First-principles data

With TASK, we obtain for a regular Zn atom (as a self-trapping site) near the interface of amorphous Al2O3 on amorphous InGaZn4O7 (at a depth of 0.4 Å in amorphous InGaZn4O7 from interface 2, 4-fold coordinated by O) (remark: one site in one model; shallow levels aren't counted) a lowest-formation-energy charge state across the whole amorphous InGaZn4O7 band gap of 0.00 e.